Calculations on F interstitial defect in a low-density amorphous InGaZnO4 network (5.24 g cm⁻³) (mean over sites) with HSE06 (remark: a learned potential made the glass; not checked against measurements; a lower hop is often missed; one hop doesn't show how mobile it is) yield a minimum F jump barrier, charge state -1 of 0.91 eV.